DFT results

Compound & Space group & Functional & Result \\
\hline
TiMg$_{2}$B$_{4}$ & R$\bar{3}$m & r2SCAN & magnetization M 0.00 μB per atom \\
Zr$_{7}$Te$_{6}$ & Immm & r2SCAN+rVV10 & E$_{form}$ -0.95 eV per atom \\